When a (100)-oriented surface of Pd$_{2}$Ca$_{2}$Ge in C2/c, #15 (9.4 Å film) is calculated with HSE, the calculated energy band gap is 0.0 eV.
We ran GGA-PBEsol on a Hg atom occupying an Al lattice site in Al$_{2}$Pd in Fm$\bar{3}$m, #225 (1 in 32) (remark: doubtful) and found that its substitution energy E$_{sub}$ is 1.1 eV.
When Zr3Al2 in P42/mnm is calculated with r²SCAN, the density of states within about 0.4 eV of the Fermi energy is 0.944 states/eV per atom.
When a neutral Zr vacancy in ZrTi2O6 in C2 (36-atom cell) is calculated with MS-B86bl, the total magnetization of the cell is 2 μB and the largest atomic spin magnetic moment is 0.420 μB.
We ran HSE12s on Nb$_{4}$Ta$_{3}$N$_{7}$ in Amm2, #38 and found that its density of states within about 0.4 eV of the Fermi energy is 0.034 states/eV per atom.
We ran GGA-PBEsol on a neutral Sb-on-Ga antisite (site 4 of 6) in Ga6AlSb7 in Cm (42-atom cell) (remark: doubtful) and found that its total magnetization of the cell is 0.444 μB and its largest atomic spin magnetic moment is 0.044 μB.
When a (101)-oriented surface of OsK$_{2}$O$_{2}$Cl$_{4}$ in I4/mmm, #139 (21.7 Å film) is calculated with HISS (remark: doubtful: the cells may differ in a second way, such as a distortion that only some of them made, so their differences needn't come from the stated change), the calculated energy band gap is 4.2 eV.
We ran r2SCAN+SOC on a (10$\bar{1}$0)-oriented surface of Mo$_{2}$C in P$\bar{3}$1m, #162 (18.0 Å film) (remark: doubtful: it includes the strain energy of another functional's geometry) and found that its surface energy σ is 3.2 J m-2.
We ran r²SCAN on VNb$_{4}$Si$_{3}$ in C2/c, #15 and found that its length of lattice vector a is 11.12 angstrom, its length of lattice vector b is 9.956 angstrom and its cell length c is 4.943 angstrom.
When V$_{2}$Ti$_{2}$Si$_{2}$C in Cm, #8 is calculated with r²SCAN, the crystal density is 4.747 g cm⁻³, the average nearest-neighbour interatomic distance is 2.164 angstrom, the length of lattice vector a is 10.02 angstrom, the length of lattice vector b is 2.983 angstrom, the cell length c is 7.237 angstrom and the angle between the a and c axes of the conventional cell is 120.7 degrees.
We ran HSE on a (11$\bar{2}$0)-oriented surface of Hf$_{2}$CBi in P6$_{3}$/mmc, #194 (6.8 Å film) and found that its calculated energy band gap is 0.0 eV.
When a (110)-oriented surface of ZnAg$_{5}$Mg$_{4}$ in P4/mmm, #123 (9.2 Å film) is calculated with OFR2 (remark: doubtful), the density of states within about 0.2 eV of the Fermi energy is 0.366 states/eV per atom.